At the r²SCAN+rVV10 with HSE06 band edges level, a Ni₃N (10-11) contact on SnO₂ (101) (remark: this method failed a lab check: a barrier's change between two metals on one substrate) shows an electron barrier of -0.0321 eV and a hole barrier of 2.88 eV.
According to r²SCAN with HSE06 band edges, TaN on ZnS (110) (remark: this method failed a lab check: a barrier's change between two contacts on one III–V crystal; this method failed a lab check: a barrier's change between two nitrides or other such compounds on Si or Ge) has an electron barrier of 1.30 eV and a hole barrier of 2.06 eV.